First-principles data

HSE06 gives a mercury-on-aluminum substitution in wurtzite AlN in No. 186 (charge +1, spin 1, about Cs symmetry, nucleus: N with 3 Al at 1.89 to 1.92 Å and 1 Hg at 2.26 Å, with the most spin, mean of 2 alike) an isotropic ¹⁴N hyperfine coupling a of 7.13 MHz, an axial ¹⁴N hyperfine coupling b (A∥ = a + 2b) of 13.1 MHz, a quadrupole coupling eQVzz/h of ¹⁴N of 5.49 MHz, a field-gradient asymmetry η of 0.04, a net spin on the atom (in its Voronoi cell) of 0.550 electrons and a net s spin on the atom (in its PAW sphere) of 0.013 electrons.